First-principles data

TaCl4–Cl bond-breaking step TaCl5* → TaCl4* + Cl* on Al-terminated Al3Ta(110) with 3.6 CH3CH(CH2)CH3 nm⁻² preadsorbed, supercell area of 1.4 nm²
functional: harmonic transition-state theory on RPBE//rev-vdW-DF2
remark: the layer rearranges into a higher form than its reference, and a lower one may exist; may be too fast, as any rise to the separated fragments isn't counted
base-10 logarithm of the reaction probability per incident gas molecule at 300 °C, if not blocked by the layer: -32.6

a shorted capacitor of wurtzite Al0.67Sc0.33N (0001) on Mo(110) and under W(110), 8 cation planes thick, ordered alloy with zigzag chains of the rarer cation, bcc Mo and bcc W strained to fit the film, abrupt single-domain model, polarized away from the top interface
functional: HSE06 band edges on the r2SCAN+rVV10 line-up
remark: this method missed its lab check
Schottky barrier for electrons ΦBn (P away from the contact): 1.30 eV
electron Schottky barrier height with polarization pointing toward the interface: 1.76 eV
p-type Schottky barrier with polarisation pointing away from the interface: 2.95 eV
depth of the valence-band maximum below the electrode Fermi level (P toward the interface): 2.49 eV

the aqueous equilibrium [Ti(H2O)6]³⁺ + SO4²⁻ ⇌ [Ti(SO4)(H2O)5]⁺ + H2O, ligand, in any protonation state: sulfate
functional: ωB97M-V/C-PCM//B3LYP-D4 with no outer waters
remark: the same calculation in ωB97M-V/SMD missed its lab check
common logarithm of the equilibrium binding constant at 25 °C: 27.7

amorphous InGaZnO_x (In/Ga/Zn molar ratio 2/3/1), O atom (neighbours Ga at 1.90 Å (which has 4 O), Zn at 2.03 Å (4 O), In at 2.08 Å (4 O), In at 2.41 Å (5 O); 2.58 Å from the defect) at an O vacancy (charge +2; the missing O was bonded to 4 In; nearest metals In at 2.0 Å, In at 2.3 Å, In at 2.3 Å, In at 2.4 Å and Ga at 3.8 Å), spectral broadening 1 eV, measured ZnO peak used as the energy calibration standard
functional: r2SCAN with half a core hole
remark: such values missed their lab check; a learned potential made the glass; includes a lasting rearrangement of the glass
leading-edge position of the O K-edge XAS at σ_abs = 0.25 Mb: 531.85 eV
centroid energy of the O K-edge absorption spectrum between 528 and 548 eV: 538.49 eV
energy of the 1st of 2 peaks in the oxygen K-edge X-ray absorption spectrum: 534.5 eV
hν at the 2nd of 2 O K-edge absorption maxima: 537.1 eV

gas-phase reaction MoH2Cp2 + Si(OCH3)(OSiH3)3 → MoH2(CH3O)Cp + Si(OSiH3)3(cyclo[CHCHCHCHCH]), second reactant: a molecular model of a methoxy group; surface modeled: silica
functional: ωB97X-D3(BJ)
new Mo–O bond length in the first product: 1.83 Å
BO_Mayer(Mo–O) of the new bond in product 1: 0.94
Hirshfeld partial charge on the Mo atom of the first product: 0.45 e
Si-C distance (new bond, second product): 1.87 Å
second-product Mayer bond order for the newly created Si–C bond: 0.98
Hirshfeld net atomic charge on the silicon atom at the site of reaction in the second product: 0.56 e

otherwise H-covered 4H-SiC(0001) with bilayer steps, reaction SiH3* + H* → SiH2* + H2(g) (elimination from an adsorbed fragment; the group's H leaves with the other site's H) at an atom of a step's edge and a top atom bonded to it (C-SiH3 and Si-H), 2.62 nm² cell
functional: transition-state theory on HSE06-D3(BJ)//r2SCAN+rVV10
remark: not checked against measurements
log10 of the rate coefficient in s⁻¹ for crossing the barrier from the path's starting point at 1100 °C: 2.2
log10 of the rate coefficient in s⁻¹ for crossing the barrier from the path's starting point at 1350 °C: 4.0
log10 of the rate coefficient in s⁻¹ for crossing the barrier from the path's starting point at 1600 °C: 5.3

polar orthorhombic Hf0.5Zr0.5O2 (space group Pca2_1) with 3.12% of the cations replaced by Si and 3.12% by Ce, fully relaxed (zero stress), one Hf15Zr15SiCeO64 SQS realization, single ferroelectric domain, Voigt axes 1 ∥ long lattice vector and 3 ∥ P counted from fluorite
functional: HSE06 hybrid DFT
remark: not checked against measurements
piezoelectric stress coefficient e33: -1.14 C m⁻²
piezoelectric stress coefficient e31: -1.87 C m⁻²
piezoelectric stress coefficient e32: -1.56 C m⁻²
piezoelectric stress coefficient e15: -0.24 C m⁻²
piezoelectric stress coefficient e24: 0.67 C m⁻²

amorphous InGaZnO_x (In/Ga/Zn molar ratio 1/1/4), O vacancy (charge +1)
functional: HSE06 on r2SCAN geometries
remark: not checked against measurements; a learned potential made the glass; such forms are almost never the stable ones; some sites may ionize in a larger cell
total In, Ga and H hyperfine broadening of the ESR signal (1σ), average of 22 sites: 76.5 mT
narrowest overall EPR linewidth (standard deviation) from In, Ga and H hyperfine interactions across 22 sites: 3.5 mT
highest root-mean-square width of the overall ESR hyperfine envelope from In, Ga and H nuclei among 22 sites: 461.4 mT
1σ variation in the total rms hyperfine broadening of the ESR spectrum by In, Ga and H nuclei over 22 sites: 104.5 mT